Computed values

r²SCAN+rVV10 run on pristine Cu(111), C atom (bonded to N and 3 C; one of 2 alike) of intact adsorbed W(NtBu)2(NMe2)2, surface coverage 0.67 nm⁻² finished: r(C-N) = 1.47 Å, C-C bond distance = 1.53 Å, height above the topmost non-hydrogen atom of the adsorbate-free surface = 3.5 Å
RPBE run on h-BN in P63/mmc, C on B's site next to Si on B's site, at the measured lattice, charge 0, C1 symmetry finished: minimum C-N bond distance at the defect site = 1.329 Å